Calculations on Se substituting for N (next to 1 Al, 4 Sc and 1 Y) in YSc2AlN4 [Cmmm] (1 in 16) with PET-OMAD-S (machine-learned potential) yield a ΔE$_{sub}$ of 2.7 eV.

With SG4, we obtain for Mg substituting for Ga (site 3 of 7) in Ga7P4As2Sb [R3m] (1 in 21) (remark: doubtful: it includes the strain energy of another functional's geometry) a ΔE$_{sub}$ of 0.1 eV.

Calculations on P replacing Se (P$_{\mathrm{Se}}$) in ordered CdSe$_{0.125}$Te$_{0.875}$ [P3m1, trigonal] (1/4 substitution) with PBEsol yield a ΔE$_{sub}$ of 1.9 eV.

Calculations on Al substituting for Ge in TiRh4Zn2Ge [P4/mmm] (1 in 4) with r²SCAN+SOC (remark: doubtful: it includes the strain energy of another functional's geometry) yield a ΔE$_{sub}$ of -1.5 eV.

With r2SCAN, we obtain for Na replacing W (Na$_{\mathrm{W}}$) in Rh$_{3}$W [P6$_{3}$/mmc, hexagonal] (1/6 substitution) a ΔE$_{sub}$ of 1.8 eV.

Calculations on Bi replacing Sb (Bi$_{\mathrm{Sb}}$) in Al$_{2}$GaP$_{2}$Sb [Imm2, orthorhombic] (1/5 substitution) with r²SCAN+SOC (remark: doubtful: it includes the strain energy of another functional's geometry) yield a ΔE$_{sub}$ of 0.8 eV.

Calculations on Sn replacing Cu (Sn$_{\mathrm{Cu}}$) in Al$_{3}$Cu$_{2}$ [P$\bar{3}$m1, trigonal] (1/12 substitution) with PBEsol (remark: doubtful) yield a ΔE$_{sub}$ of 2.6 eV.

With PBEsol, we obtain for Bi replacing Sn (Bi$_{\mathrm{Sn}}$) in SnIn$_{2}$ZnO$_{6}$ [R3, rhombohedral] (1/7 substitution) a ΔE$_{sub}$ of 2.5 eV.

Calculations on Sr replacing Y (Sr$_{\mathrm{Y}}$) (site 3 of 3) in Y$_{5}$LaSb$_{6}$ [C2/m, monoclinic] (1/15 substitution) with SevenNet-0 (machine-learned potential) yield a ΔE$_{sub}$ of 0.6 eV.

Calculations on Zr replacing Ba (Zr$_{\mathrm{Ba}}$) in CuBa$_{2}$O$_{3}$ [Immm, orthorhombic] (1/10 substitution) with PBEsol yield a ΔE$_{sub}$ of -1.8 eV.

With MS-PBEl, we obtain for Si substituting for Ge (6-fold site) in titanite-type CaGe2O5 [C2/c] (1 in 8) (remark: doubtful: it includes the strain energy of another functional's geometry) a ΔE$_{sub}$ of -2.6 eV.

Calculations on Au replacing Ni (Au$_{\mathrm{Ni}}$) in GaNi$_{2}$La$_{2}$ [P4/mbm, tetragonal] (1/12 substitution) with N12 (remark: doubtful: it includes the strain energy of another functional's geometry) yield a ΔE$_{sub}$ of -0.2 eV.

Calculations on Cd substituting for Sn in WNi9Sn2 [P4/mmm] (1 in 8) with r²SCAN+SOC yield a ΔE$_{sub}$ of 0.4 eV.

Calculations on Br replacing Te (Br$_{\mathrm{Te}}$) (site 3 of 3) in Pt$_{2}$TiSe$_{3}$Te$_{3}$ [P3m1, trigonal] (1/12 substitution) with r²SCAN+rVV10 (remark: doubtful: it includes the strain energy of another functional's geometry) yield a ΔE$_{sub}$ of 0.1 eV.

Calculations on Ge substituting for Sb in MgPt7Sb2P2 [C2/m] (1 in 8) with r2SCAN yield a ΔE$_{sub}$ of 0.6 eV.

With HSE06, we obtain for Al replacing Ga (Al$_{\mathrm{Ga}}$) in GaLa$_{3}$ [P6$_{3}$/mmc, hexagonal] (1/6 substitution) (remark: doubtful: it includes the strain energy of another functional's geometry) a ΔE$_{sub}$ of 0.2 eV.

Calculations on I substituting for Te in Ba2AuTe2F2 [P-4m2] (1 in 8) with optB88-vdW (remark: doubtful: it includes the strain energy of another functional's geometry) yield a ΔE$_{sub}$ of -1.5 eV.

Calculations on Cl substituting for Se (site 2 of 3) in MgCd7Se6Te2 [C2] (1 in 18) with PBEsol (remark: doubtful) yield a ΔE$_{sub}$ of 0.4 eV.

Calculations on Au replacing Zn (Au$_{\mathrm{Zn}}$) (site 1 of 3) in Zn$_{11}$Sr [I4$_{1}$/amd, tetragonal] (1/22 substitution) with HSE06 yield a ΔE$_{sub}$ of -0.7 eV.

With HSE06, we obtain for S substituting for O in Ba3SiO [Pnma] (1 in 8) (remark: doubtful: it includes the strain energy of another functional's geometry) a ΔE$_{sub}$ of 1.4 eV.

With r²SCAN+rVV10, we obtain for Cu substituting for Pb in PbO [I4/m] (1 in 12) a ΔE$_{sub}$ of 1.5 eV.

Calculations on Bi replacing Ge (Bi$_{\mathrm{Ge}}$) in HgAg$_{2}$GeSSe$_{3}$ [Cm, monoclinic] (1/4 substitution) with PBEsol yield a ΔE$_{sub}$ of 1.0 eV.

Calculations on Ge substituting for Ga (site 4 of 4) in Ga7Al3 [P-1] (1 in 28) with HSE06 (remark: doubtful: it includes the strain energy of another functional's geometry) yield a ΔE$_{sub}$ of 0.3 eV.

With PBEsol, we obtain for Se replacing Te (Se$_{\mathrm{Te}}$) (site 1 of 2) in CuY$_{8}$As$_{3}$Te$_{4}$ [R$\bar{3}$m, rhombohedral] (1/8 substitution) (remark: doubtful: it includes the strain energy of another functional's geometry) a ΔE$_{sub}$ of -0.7 eV.